Computed values

Q: What does r2SCAN+rVV10 give for Ba₂CaGa₂As₄ [C2/m]?
A: The b-axis electron effective mass is 0.11 m0, the electron effective mass at 28° from the normal to the ab plane is 0.57 m0 and the m_e* (6° from [101̄]) is 2.1 m0.

Task: estimate the r2SCAN+rVV10 result for CsRbSiSe₃ [C2/m].
Answer: m_e* (21° from [101]) 0.74 m0, b-axis electron effective mass 1.1 m0 and effective electron mass m*_e (∥ [101̄]) 3.0 m0

Q: What does r²SCAN give for RbLa₂C₆O₆N₆Cl [P6₃/m]?
A: The electron eff. mass (ab plane) is 30 m0.

Q: What does r2SCAN+U give for TiVO₄ [C2/m]?
A: The b-axis electron effective mass is 7.3 m0, the electron effective mass at 25° from the normal to the bc plane is 10 m0 and the effective mass m_n* for electrons 25° away from the c axis is 16 m0.

Task: estimate the r²SCAN result for ErSeF [Pnma].
Answer: b-axis electron effective mass 0.32 m0, c-axis electron effective mass 1.8 m0 and effective electron mass in the a direction 2.0 m0

Q: What does r2SCAN+U give for Ni₂HfGeO₆ [R3]?
A: The electron eff. mass (ab plane) is 10 m0 and the c-axis electron effective mass is 6.9 m0.

Task: estimate the r²SCAN result for AlPO4-31 [R-3].
Answer: electron eff. mass (ab plane) 0.64 m0 and c-axis electron effective mass 0.58 m0

Q: What does r2SCAN+rVV10 give for TlCaSeI [R3m]?
A: The electron eff. mass (ab plane) is 1.4 m0 and the c-axis electron effective mass is 1.5 m0.